Computed values

Calculations on Ru incorporated on the C sublattice (Ru_C) in 3C-SiC (F-43m, #216) (zero net charge) with PBEsol (partly with r²SCAN force constants) + T-matrix and Boltzmann transport (remark: the same calculation in r2SCAN missed its lab check; may not be converged in the phonon mesh; from a small supercell, whose images affect the defect strongly) yield a κph (T = 300 K, n_def = 1 × 10¹⁷ cm⁻³) of 480 W/m-K, a lattice thermal conductivity at 300 K for a defect concentration of 1 × 10¹⁸ cm⁻³ of 464 W/m-K, a phonon contribution to the thermal conductivity at 300 K with 1 × 10¹⁹ defects per cm³ of 381 W/m-K and a lattice thermal conductivity (LTC) with 1 × 10^20 defects/cm^3 at T = 300 K of 182 W/m-K.